Simulation summary

amorphous InGaZnO4 of low density (5.24 g/cm³), In atom (bonded to 5 O; 3.38 Å from the defect) at interstitial H (charge +1; as a hydroxyl; nearest metals Ga at 2.5 Å, Zn at 2.5 Å, Zn at 2.9 Å, In at 3.1 Å and In at 3.4 Å) | HSE06 on r2SCAN geometries (remark: such values missed their lab check, which had only other elements; a learned potential made the glass) | quadrupole coupling constant C_Q of ¹¹⁵In -384 MHz